DFT results

gaseous Ru(CO)2(PF3), name: dicarbonyl(trifluorophosphine)ruthenium by ωB97M-V//ωB97X-D3(BJ) -> spin multiplicity of the lowest electronic state 1